Computed values

Calculations on rhombohedral Cr<sub>2</sub>MnCoO<sub>6</sub> [R3] with r2SCAN+U and HSE06 yield a position of the strongest infrared absorption band of 529 cm^-1, an intensity of the strongest IR band of 4259 km/mol, a total infrared intensity of 7770 km/mol and a highest polar longitudinal optical phonon frequency of 699 cm^-1.
Calculations on rhombohedral YRbO<sub>2</sub> [R-3m] with r2SCAN meta-GGA yield a position of the strongest infrared absorption band of 249 cm^-1, an intensity of the strongest IR band of 2012 km/mol, a total infrared intensity of 2654 km/mol and a highest polar longitudinal optical phonon frequency of 521 cm^-1.
Calculations on monoclinic SbAsO<sub>4</sub> [P2<sub>1</sub>/m] with r2SCAN+rVV10 and r2SCAN yield a position of the strongest infrared absorption band of 795 cm^-1, an intensity of the strongest IR band of 1478 km/mol, a total infrared intensity of 5121 km/mol and a highest polar longitudinal optical phonon frequency of 944 cm^-1.
With r2SCAN meta-GGA, we obtain for trigonal Al<sub>2</sub>Y<sub>6</sub>SiS<sub>14</sub> [P3] a position of the strongest infrared absorption band of 203 cm^-1, an intensity of the strongest IR band of 2031 km/mol, a total infrared intensity of 12834 km/mol and a highest polar longitudinal optical phonon frequency of 551 cm^-1.
Calculations on orthorhombic zinc titanium nitride [Pna2<sub>1</sub>] with r2SCAN meta-GGA yield a position of the strongest infrared absorption band of 605 cm^-1, an intensity of the strongest IR band of 1535 km/mol, a total infrared intensity of 5899 km/mol and a highest polar longitudinal optical phonon frequency of 821 cm^-1.
Calculations on AgHg2AlSe4 [I-42m] with r2SCAN+rVV10 and r2SCAN yield a position of the strongest infrared absorption band of 349 cm^-1, an intensity of the strongest IR band of 629 km/mol, a total infrared intensity of 1870 km/mol and a highest polar longitudinal optical phonon frequency of 361 cm^-1.
With r2SCAN meta-GGA, we obtain for orthorhombic InScSr<sub>2</sub>S<sub>5</sub> [Cmc2<sub>1</sub>] a position of the strongest infrared absorption band of 211 cm^-1, an intensity of the strongest IR band of 499 km/mol, a total infrared intensity of 4099 km/mol and a highest polar longitudinal optical phonon frequency of 378 cm^-1.
Calculations on monoclinic Ni<sub>4</sub>ZnO<sub>5</sub> [C2/m] with r2SCAN+U and HSE06 yield a position of the strongest infrared absorption band of 360 cm^-1, an intensity of the strongest IR band of 1688 km/mol, a total infrared intensity of 5725 km/mol and a highest polar longitudinal optical phonon frequency of 588 cm^-1.
With r2SCAN meta-GGA, we obtain for K3ZnH5 [I4/mcm] a position of the strongest infrared absorption band of 603 cm^-1, an intensity of the strongest IR band of 4150 km/mol, a total infrared intensity of 9762 km/mol and a highest polar longitudinal optical phonon frequency of 1558 cm^-1.
With r2SCAN meta-GGA, we obtain for orthorhombic ZnHgS<sub>2</sub> [Pmn2<sub>1</sub>] a position of the strongest infrared absorption band of 230 cm^-1, an intensity of the strongest IR band of 397 km/mol, a total infrared intensity of 1333 km/mol and a highest polar longitudinal optical phonon frequency of 326 cm^-1.
Calculations on monoclinic GaBiGeO<sub>5</sub> [C2/c] with r2SCAN meta-GGA yield a position of the strongest infrared absorption band of 655 cm^-1, an intensity of the strongest IR band of 892 km/mol, a total infrared intensity of 6449 km/mol and a highest polar longitudinal optical phonon frequency of 808 cm^-1.
With r2SCAN meta-GGA, we obtain for La2OS2 [Pnma] a position of the strongest infrared absorption band of 187 cm^-1, an intensity of the strongest IR band of 920 km/mol, a total infrared intensity of 3704 km/mol and a highest polar longitudinal optical phonon frequency of 475 cm^-1.